When nitrogen at an interstitial site (N_i) in IGZO [No. 10] (Ga and Zn ordered in rows, charge +2, C1 symmetry, local vibrational mode: the 2nd highest of 3 found about its light atoms, an asymmetric O-N-O stretch) is calculated with HSE06 at r²SCAN's lattice (remark: its lab check passed, but had no case like this; further local modes may be missing), the harmonic wavenumber ν̃ is 1078 cm^-1.

When the band of the O-H stretch of OH bonded to two Al (one mode per cell) at the reacting site after the step O-H* + Hf(MeCp)2Me(OMe) → O-Hf(MeCp)2(OMe)* + CH4 on hydroxylated α-Al2O3(0001) with a bridging OH density of 15.3 nm⁻² (in-plane cell area of 1.4 nm²) is calculated with rev-vdW-DF2 (remark: such values missed their lab check in r2SCAN+rVV10; the product may have lower forms), the band position (harmonic approximation) is 3666 cm^-1.

When the band of the C-H stretch of CH2 bonded to two C (mixed with the antisymmetric C-H stretch of CH2 bonded to C and Si; one mode per cell) at the reacting site after the step Si-H* + Si(nPr)Cl3 → Si-Si(nPr)Cl2* + HCl on Si(100)-(2×1), with one H on each dimer atom (1.2 nm² cell) is calculated with rev-vdW-DF2 (remark: the product may have lower forms), the band position (harmonic approximation) is 2948 cm^-1.

When a gain peak (mostly the antisymmetric Si-O stretch of O bonded to two Si) in the infrared difference spectrum (after less before, reacting groups only, field normal to the surface, 20 cm-1 line width) of the step O-H* + Si(nPr)(OMe)3 → O-Si(nPr)(OMe)2* + MeOH on amorphous SiO2 slab bearing 4.1 OH per square nanometer of surface (in-plane cell area of 1.5 nm²) is calculated with r²SCAN+rVV10 (remark: such values missed their lab check in r2SCAN+rVV10; one small patch, and a learned potential made the glass; the product may have lower forms), the band position (harmonic approximation) is 1167 cm^-1.

When C on O's site next to C on O's site in monoclinic HfO2 [P21/c] (charge -2, at a 4-fold site of O and a 3-fold site of O, C1 symmetry, local vibrational mode: the highest of 2, mainly a stretch of C-C) is calculated with PBEsol at r²SCAN's lattice (remark: its lab check passed, but had no case like this), the harmonic wavenumber ν̃ is 984 cm^-1.

We ran rev-vdW-DF2 on the band of the twist of NH2 bonded to Hf and Si (mixed with the wag of NH2 bonded to Hf and Si; the higher in wavenumber of 2 such; one mode per cell) at the reacting site after the step N-HfCl3* + NH3 → N-HfCl2(NH2)* + HCl (earlier: HfCl4 binds at N-H and loses Cl as HCl) on (0001) surface of β-Si3N4 bearing 6.0 NH2 and 6.0 NH per square nanometer (in-plane cell area of 1.5 nm²) (remark: such values missed their lab check in r2SCAN+rVV10; the product may have lower forms) and found that its band position (harmonic approximation) is 1078 cm^-1.

When an oxygen-for-carbon substitution paired with oxygen at an interstitial site (O_C–O_i) in 4H-silicon carbide (4H polytype, charge 0, C1 but nearly Cs symmetry, local vibrational mode: the 3rd highest of 3, mostly of atoms other than the defect's O and O, in a phonon gap) is calculated with RPBE at r²SCAN's lattice (remark: its lab check passed, but had no case like this), the harmonic wavenumber ν̃ is 634 cm^-1.

We ran r²SCAN+rVV10 on the band of the torsion of NH2 bonded to Ga (mixed with the Ga-N stretch of NH2 bonded to Ga; the 2nd highest in wavenumber of 4 such; 2 modes per cell) on GaN(0001), with NH2 on three in four of the top Ga atoms and NH3 on the rest (1.0 nm² cell) (remark: the slab has an unscreened polarization field) and found that its intensity-weighted centroid of the harmonic frequencies is 525 cm^-1 and its harmonic frequency with H replaced by D is 394 cm^-1.

We ran PBEsol at r²SCAN's lattice on a carbon-for-oxygen substitution paired with an oxygen monovacancy (C_O–V_O) in β-gallium oxide (charge -2, at a 4-fold site of O and a 3-fold site of O, C1 symmetry, local vibrational mode: the only one, mainly a stretch of Ga-C) (remark: its lab check passed, but had no case like this) and found that its harmonic wavenumber ν̃ is 908 cm^-1.

We ran PBEsol at r²SCAN's lattice on boron at a substitutional site paired with hydrogen at an interstitial site (B_C–H_i) in cubic diamond (carbon) (charge 0, C1 but nearly Cs symmetry, local vibrational mode: the 2nd highest of 3) and found that its harmonic wavenumber ν̃ is 1868 cm^-1.

When a boron-for-magnesium substitution paired with hydrogen at an interstitial site (B_Mg–H_i) in magnesium oxide (charge +2, Cs symmetry, local vibrational mode: the 3rd highest of 7) is calculated with HSE06 at r²SCAN's lattice (remark: its lab check passed, but had no case like this), the harmonic wavenumber ν̃ is 1191 cm^-1.

We ran RPBE at r²SCAN's lattice on F on O's site next to N on O's site in wurtzite ZnO [P63mc] (charge 0, Cs symmetry, local vibrational mode: the 3rd highest of 4, in a phonon gap) (remark: its lab check passed, but had no case like this) and found that its harmonic vibrational frequency (72-site supercell, single k-point) is 284 cm^-1.

When a gain peak (mostly the rock of CH3 bonded to N; the 3rd highest in wavenumber of 3 such) in the infrared difference spectrum (after less before, reacting groups only, field normal to the surface, 20 cm-1 line width) of the step Ge-H* + Hf(NMe2)4 → Ge-Hf(NMe2)3* + HNMe2 on Ge(100)-(2×1), with one H on each dimer atom (1.3 nm² cell) is calculated with r²SCAN+rVV10 (remark: the product may have lower forms), the band position (harmonic approximation) is 1080 cm^-1.

We ran ωB97X-D3(BJ) on gaseous GaF2Br (name: bromodifluorogallium) and found that its mode 1 harmonic frequency (6 modes sorted low to high) is 124 cm^-1, its mode 2 harmonic frequency (6 modes sorted low to high) is 174 cm^-1, its mode 3 harmonic frequency (6 modes sorted low to high) is 184 cm^-1, its mode 4 harmonic frequency (6 modes sorted low to high) is 337 cm^-1, its mode 5 harmonic frequency (6 modes sorted low to high) is 700 cm^-1 and its mode 6 harmonic frequency (6 modes sorted low to high) is 736 cm^-1.

We ran RPBE at r²SCAN's lattice on an oxygen monovacancy paired with hydrogen at an interstitial site (V_O–H_i) in rutile (titanium dioxide) (charge +1, C2v symmetry, local vibrational mode: the highest of 2) (remark: the perfect host has unstable modes in r2SCAN; the H fills the vacancy) and found that its harmonic vibrational frequency (78-site supercell, single k-point) is 1169 cm^-1.

When hydrogen at an interstitial site paired with interstitial oxygen (H_i–O_i) in ordered Hf0.5Zr0.5O2 [No. 7] (polar orthorhombic phase, Hf and Zr in alternate (001) planes, charge +1, at a 3-fold site of O, C1 symmetry, local vibrational mode: the 2nd highest of 4, mainly a stretch of O-O) is calculated with PBEsol at r²SCAN's lattice (remark: its lab check passed, but had no case like this), the harmonic wavenumber ν̃ is 957 cm^-1.

When gaseous PF2Br (name: bromodifluorophosphine) is calculated with ωB97X-D3(BJ), the mode 1 harmonic frequency (6 modes sorted low to high) is 226 cm^-1, the mode 2 harmonic frequency (6 modes sorted low to high) is 249 cm^-1, the mode 3 harmonic frequency (6 modes sorted low to high) is 392 cm^-1, the mode 4 harmonic frequency (6 modes sorted low to high) is 471 cm^-1, the mode 5 harmonic frequency (6 modes sorted low to high) is 861 cm^-1 and the mode 6 harmonic frequency (6 modes sorted low to high) is 872 cm^-1.

We ran r2SCAN on hydrogen at an interstitial site paired with interstitial oxygen (H_i–O_i) in m-zirconia (charge -1, C1 symmetry, local vibrational mode: the 2nd highest of 3, a bend or wag of H across its bond to O) and found that its harmonic wavenumber ν̃ is 998 cm^-1 and its harmonic vibrational frequency with ¹⁸O substituted for ¹⁶O at the defect O atom is 996 cm^-1.

We ran PBEsol at r²SCAN's lattice on N on O's site next to interstitial H in cubic Sc2O3 [Ia-3] (charge 0, C1 symmetry, local vibrational mode: the highest of 2, mainly a stretch of N-H) and found that its harmonic wavenumber ν̃ is 3139 cm^-1.

We ran r²SCAN+rVV10 on the band of the antisymmetric deformation of NH3 bonded to Al (mixed with the scissor of NH2 bonded to Al; 7 modes per cell) on AlN(0001) with 0.75 ML NH2 and 0.25 ML NH3 on the top-layer Al atoms (in-plane cell area of 1.0 nm²) (remark: the slab has an unscreened polarization field) and found that its intensity-weighted centroid of the harmonic frequencies is 1648 cm^-1 and its harmonic frequency with H replaced by D is 1190 cm^-1.